DFT results

DFT-PBEsol predicts that RuNi3Si8 in Pm-3m ((001) in-plane biaxial strain of +2.4%, no out-of-plane cell relaxation) has a density of states within about 0.4 eV of the Fermi level of 0.257 states/eV per atom and a mean in-plane stress, positive in tension of 7.780 GPa.
r²SCAN+SOC gives Ag2CuAl9 in P-3m1 (remark: doubtful) a density of states within about 0.4 eV of the Fermi level of 0.304 states/eV per atom.